Compound & Space group & Theory & Remark & net magnetic moment μ [μ_B/atom] \\
\hline
CaSn$_2$Te$_3$ & Cmmm, #65 & DFT (r2SCAN) & - & 0.0 \\
Ba4Al6O13 & R32 & DFT (r2SCAN) & - & 0.0 \\
PbCu16In8B7Se31Cl & P1 & r2SCANh & - & 0.0 \\
BZT (barium zinc tantalum oxide) & - & HSEsol & - & 0.0 \\
Zn$_3$Ge$_2$Te$_6$ & P3m1, #156 & r2SCAN+rVV10 & - & 0.0 \\
CaLaSc$_3$RuSn$_2$ & P4/mmm, #123 & DFT (r2SCAN) & - & 0.0 \\
Li$_3$Ti$_3$Ta$_5$Co$_8$Si$_8$ & R3m, #160 & DFT (r2SCAN) & - & 0.0 \\
413 MAX phase AlTi$_4$N$_3$ & - & DFT-PBEsol & - & 0.0 \\
Ni$_8$IrAl$_8$Si$_2$ & R3m, #160 & DFT (r2SCAN) & - & 0.0 \\
LiBaTeF & P4/nmm, #129 & r2SCAN+rVV10 & - & 0.0 \\
Ni2TbSi2 & I4/mmm & DFT (r2SCAN) & 4f moments left out & 0.0 \\
NiCr$_2$O$_7$ (nickel(II) dichromate) & P2$_1$, #4 & r2SCAN+U & - & 0.0 \\